Simulation summary

ScLaH2I4 (C2/m, #12)
functional: LDA
remark: doubtful: it includes the strain energy of another functional's geometry
formation energy referenced to the P63/mmc phases of LaHI2 and ScHI2: 35.32 meV per atom